Simulation summary

Calculations on tetragonal VNiRhPt (I-4m2, No. 119) with r2SCAN meta-GGA yield an electron occupation of the 5d subshell per platinum atom of 8.9 and a normalized first moment of the occupied Pt 5d projected density of states about EF of -4.26 eV. Calculations on monoclinic MgTiW(PO₄)₃ (Cc, No. 9) with r²SCAN+U yield an electron occupation of the 2p subshell per oxygen atom of 5.1 and a mean energy of the filled oxygen 2p states measured from the valence band edge of -5.64 eV. With r2SCAN meta-GGA, we obtain for tetragonal Rh₄AuGa₃ (P4/mmm, No. 123) an electron occupation of the 4p subshell per gallium atom of 2.0 and a normalized first moment of the occupied Ga 4p projected density of states about EF of -4.24 eV. With r2SCAN meta-GGA, we obtain for monoclinic MoAs₂ (C2/m, No. 12) an electron occupation of the 4d subshell per molybdenum atom of 5.4, a normalized first moment of the occupied Mo 4d projected density of states about EF of -3.09 eV, an electron occupation of the 4s subshell per arsenic atom of 1.6, a normalized first moment of the occupied As 4s projected density of states about EF of -11.75 eV, an electron occupation of the 4p subshell per arsenic atom of 3.3 and a normalized first moment of the occupied As 4p projected density of states about EF of -4.29 eV. Calculations on Y2Rh3IrSi4 (P-4m2) with r2SCAN meta-GGA yield an electron occupation of the 3p subshell per silicon atom of 2.8 and a normalized first moment of the occupied Si 3p projected density of states about EF of -4.21 eV. Calculations on monoclinic HfZrNiSi₂ (C2/m, No. 12) with r2SCAN meta-GGA yield an electron occupation of the 5d subshell per hafnium atom of 3.2, a normalized first moment of the occupied Hf 5d projected density of states about EF of -2.32 eV, an electron occupation of the 4d subshell per zirconium atom of 3.2, a normalized first moment of the occupied Zr 4d projected density of states about EF of -2.68 eV, an electron occupation of the 3d subshell per nickel atom of 8.9 and a normalized first moment of the occupied Ni 3d projected density of states about EF of -2.57 eV. Calculations on K4La3BiS8 (R-3m) with r²SCAN+rVV10 yield an electron occupation of the 3p subshell per potassium atom of 6.0, a mean energy of the filled potassium 3p states measured from the valence band edge of -12.59 eV, an electron occupation of the 5d subshell per lanthanum atom of 1.7, an electron occupation of the 4f subshell per lanthanum atom of 0.2, a mean energy of the filled lanthanum 4f states measured from the valence band edge of -0.71 eV and an electron occupation of the 6s subshell per bismuth atom of 2.0. With r2SCAN meta-GGA, we obtain for monoclinic Li₃Bi₂NpSe₆ (C2/m, No. 12) an electron occupation of the 4p subshell per selenium atom of 4.8 and a mean energy of the filled selenium 4p states measured from the valence band edge of -2.67 eV. With r2SCAN meta-GGA, we obtain for orthorhombic V₃WFe₂ (Cmmm, No. 65) an electron occupation of the 3d subshell per vanadium atom of 3.9, a normalized first moment of the occupied V 3d projected density of states about EF of -2.12 eV, an electron occupation of the 5d subshell per tungsten atom of 5.2, a normalized first moment of the occupied W 5d projected density of states about EF of -2.54 eV, an electron occupation of the 3d subshell per iron atom of 6.7 and a normalized first moment of the occupied Fe 3d projected density of states about EF of -2.89 eV. Calculations on tetragonal Ca₂Cu₄GeP₃ (P-4m2, No. 115) with r2SCAN meta-GGA yield an electron occupation of the 3p subshell per phosphorus atom of 4.3 and a normalized first moment of the occupied P 3p projected density of states about EF of -3.74 eV. Calculations on tetragonal Mg₂Ir₂P (P4/mbm, No. 127) with r2SCAN meta-GGA yield an electron occupation of the 5d subshell per iridium atom of 8.3, a normalized first moment of the occupied Ir 5d projected density of states about EF of -3.68 eV, an electron occupation of the 3p subshell per phosphorus atom of 3.7 and a normalized first moment of the occupied P 3p projected density of states about EF of -6.08 eV. Calculations on cubic Ni₆Ga₂B (Fm-3m, No. 225) with r2SCAN meta-GGA yield an electron occupation of the 3d subshell per nickel atom of 8.8, a normalized first moment of the occupied Ni 3d projected density of states about EF of -2.35 eV, an electron occupation of the 4s subshell per gallium atom of 1.3, a normalized first moment of the occupied Ga 4s projected density of states about EF of -7.58 eV, an electron occupation of the 4p subshell per gallium atom of 2.4 and a normalized first moment of the occupied Ga 4p projected density of states about EF of -4.41 eV. Calculations on orthorhombic ordered CsCd₀.₅Zn₀.₅Sb (Ibam, No. 72) with r²SCAN+rVV10 yield an electron occupation of the 5s subshell per antimony atom of 1.8, a normalized first moment of the occupied Sb 5s projected density of states about EF of -8.83 eV, an electron occupation of the 5p subshell per antimony atom of 4.6 and a normalized first moment of the occupied Sb 5p projected density of states about EF of -1.88 eV. With r2SCAN meta-GGA, we obtain for horváthite-(Y) (NaY(CO₃)F₂) an electron occupation of the 4d subshell per yttrium atom of 1.0, a mean energy of the filled yttrium 4d states measured from the valence band edge of -3.72 eV, an electron occupation of the 2p subshell per carbon atom of 1.4, a mean energy of the filled carbon 2p states measured from the valence band edge of -5.52 eV, an electron occupation of the 2p subshell per oxygen atom of 4.8 and a mean energy of the filled oxygen 2p states measured from the valence band edge of -2.68 eV. With r2SCAN meta-GGA, we obtain for RhPtB (Fdd2) an electron occupation of the 4d subshell per rhodium atom of 8.2, a normalized first moment of the occupied Rh 4d projected density of states about EF of -3.19 eV, an electron occupation of the 5d subshell per platinum atom of 8.9, a normalized first moment of the occupied Pt 5d projected density of states about EF of -3.64 eV, an electron occupation of the 2p subshell per boron atom of 2.4 and a normalized first moment of the occupied B 2p projected density of states about EF of -4.98 eV. With r²SCAN+U, we obtain for cubic Ba₂BiFeO₆ (Fm-3m, No. 225) an electron occupation of the 3d subshell per iron atom of 5.6, a mean energy of the filled iron 3d states measured from the valence band edge of -6.01 eV, an electron occupation of the 2p subshell per oxygen atom of 5.2 and a mean energy of the filled oxygen 2p states measured from the valence band edge of -2.31 eV. Calculations on orthorhombic Ag₇Al₃ (Pmm2, No. 25) with r2SCAN meta-GGA yield an electron occupation of the 4d subshell per silver atom of 9.8, a normalized first moment of the occupied Ag 4d projected density of states about EF of -5.17 eV, an electron occupation of the 3p subshell per aluminum atom of 2.4 and a normalized first moment of the occupied Al 3p projected density of states about EF of -4.11 eV. With r2SCAN meta-GGA, we obtain for orthorhombic La₂PtIn (Cmcm, No. 63) an electron occupation of the 5d subshell per lanthanum atom of 2.1, a normalized first moment of the occupied La 5d projected density of states about EF of -2.20 eV, an electron occupation of the 4f subshell per lanthanum atom of 0.2, a normalized first moment of the occupied La 4f projected density of states about EF of -2.09 eV, an electron occupation of the 5d subshell per platinum atom of 8.9 and a normalized first moment of the occupied Pt 5d projected density of states about EF of -3.65 eV. With r2SCAN meta-GGA, we obtain for V2FePt3 (Cmmm) an electron occupation of the 3d subshell per vanadium atom of 3.8, a normalized first moment of the occupied V 3d projected density of states about EF of -1.91 eV, an electron occupation of the 3d subshell per iron atom of 6.5, a normalized first moment of the occupied Fe 3d projected density of states about EF of -3.46 eV, an electron occupation of the 5d subshell per platinum atom of 8.9 and a normalized first moment of the occupied Pt 5d projected density of states about EF of -4.12 eV. With r2SCAN meta-GGA, we obtain for orthorhombic Ca₃Ag₄Sn₄ (Immm, No. 71) an electron occupation of the 4d subshell per silver atom of 9.8, a normalized first moment of the occupied Ag 4d projected density of states about EF of -5.16 eV, an electron occupation of the 5s subshell per tin atom of 1.6, a normalized first moment of the occupied Sn 5s projected density of states about EF of -7.61 eV, an electron occupation of the 5p subshell per tin atom of 3.5 and a normalized first moment of the occupied Sn 5p projected density of states about EF of -2.50 eV. With r2SCAN meta-GGA, we obtain for Ca2IrCu3 (R-3m) an electron occupation of the 5d subshell per iridium atom of 8.6, a normalized first moment of the occupied Ir 5d projected density of states about EF of -2.29 eV, an electron occupation of the 3d subshell per copper atom of 9.8 and a normalized first moment of the occupied Cu 3d projected density of states about EF of -3.12 eV. With r²SCAN+U, we obtain for trigonal SrFePuO₆ (P-31c, No. 163) an electron occupation of the 2p subshell per oxygen atom of 4.7 and a mean energy of the filled oxygen 2p states measured from the valence band edge of -2.41 eV. With r2SCAN meta-GGA, we obtain for Y3Rh9In3Si2 (P-62m) an electron occupation of the 5p subshell per indium atom of 2.1, a normalized first moment of the occupied In 5p projected density of states about EF of -2.99 eV, an electron occupation of the 3p subshell per silicon atom of 2.6 and a normalized first moment of the occupied Si 3p projected density of states about EF of -4.24 eV. Calculations on rhombohedral La₆NiIr₂Pt (R3, No. 146) with r2SCAN meta-GGA yield an electron occupation of the 5d subshell per lanthanum atom of 2.1, a normalized first moment of the occupied La 5d projected density of states about EF of -2.20 eV, an electron occupation of the 4f subshell per lanthanum atom of 0.2, a normalized first moment of the occupied La 4f projected density of states about EF of -2.13 eV, an electron occupation of the 3d subshell per nickel atom of 8.9 and a normalized first moment of the occupied Ni 3d projected density of states about EF of -1.97 eV.